Within PBE, monoclinic ordered In0.25Ga0.5Al0.25As (Pm, no. 6) is found to have a formation energy per atom of -0.33 eV per atom.
Fe5Ni (P-3m1) was studied in PBEsol (remark: doubtful: it includes the strain energy of another functional's geometry), where its formation energy per atom equals 0.13 eV per atom.
Within r²SCAN, tetragonal Cu15Al4 (P4/mmm, no. 123) (biaxial ε_∥ = -2%, (001) plane) is found to have a cell length a of 3.550 Å, a c of 18.28 Å, a density ρ of 7.645 g/cm³, an average nearest-neighbor distance of 2.487 Å, a shortest Cu–neighbor distance in the first coordination shell of 2.421 Å and a maximum first-shell bond length around copper of 2.592 Å.
Within PBE, cubic La4RhNi6Sb6 (Im-3m, no. 229) is found to have a formation energy per atom of -0.61 eV per atom.
Within PBE, monoclinic SnSi2O6 (C2, no. 5) (at p = 6 GPa) is found to have a cell length a of 8.813 Å, a length of lattice vector b of 4.671 Å, a c of 5.583 Å, a density ρ of 3.914 g/cm³, an average nearest-neighbor distance of 1.661 Å and a shortest Si–neighbor distance in the first coordination shell of 1.618 Å.
Within PET-OMat-S (machine-learned potential), monoclinic ordered FeGa1.5Al1.5 (P2/m, no. 10) (remark: without LO-TO splitting) is found to have a highest-frequency Γ mode without LO–TO splitting of 421 1/cm.
Within PBE, tetragonal PbSnSTe (P4/mmm, no. 123) (remark: without LO-TO splitting) is found to have a highest-frequency Γ mode without LO–TO splitting of 99 1/cm.
Within PBE, tetragonal Y2PdInSn4 (P4/mmm, no. 123) is found to have a V/N of 24.1 Å³ per atom.
Within MACE-MPA-0 (machine-learned potential), HfZrGe2O8 (I-4) (-1.5% uniaxial strain along [110]) is found to have an energy relative to the unstrained structure of 2.066 meV per atom and a uniaxial stress σ (positive in tension) of -4.052 GPa.
Within PBEsol+U, orthorhombic ordered SnHf0.5Ti0.5O3 (Amm2, no. 38) (keeping the Pb2HfTiO6 lattice) is found to have an orientationally averaged effective hole mass (harmonic average) of 0.514 mₑ.
tetragonal Ba2MnFeO6 (P4/mmm, no. 123) was studied in PET-OMat-S (machine-learned potential), where its elastic stiffness coefficient c44 equals 88.15 GPa.
Within vdW-DF2, Ba2InNbO6 (P4/mmm) (+1% biaxial strain in the (001) plane, other dimensions held) is found to have an electron effective mass of 0.47 mₑ.
Within PBE+D3, α-tin monoxide is found to have a calculated lowest direct band-gap energy E_dir of 1.962 eV. In experiments on SnO (P4/nmm), the smallest direct gap is 2.27 eV.
Within HSE06@PBE, hexagonal AlBP2 (P-6m2, no. 187) is found to have a calculated bandgap of 1.34 eV.
Within EAM (force field), cubic TiCoAl2 (Fm-3m, no. 225) (remark: doubtful: the cell is unstable against strain in DFT) is found to have an elastic stiffness coefficient c11 of 37.74 GPa, an elastic stiffness coefficient c12 of 91.32 GPa and an elastic stiffness coefficient c44 of 34.96 GPa.
Au4InSb (F-43m) (at 4 GPa) was studied in SCAN, where its V/N equals 19.5 Å³ per atom.